Simulation summary

Hf2Ge [I4/mcm, #140], -1.5% isotropic strain within the (100) plane
functional: DFT-PBEsol
density of electronic states g(E) within roughly 0.2 eV on either side of the Fermi level: 0.369 states/eV per atom
E_strain: 8.349 meV/atom
average in-plane stress (tensile positive): -4.742 GPa

PtAuIn2Ge2 [R-3m]
functional: DFT-r2SCAN
density of electronic states g(E) within roughly 0.2 eV on either side of the Fermi level: 0.376 states/eV per atom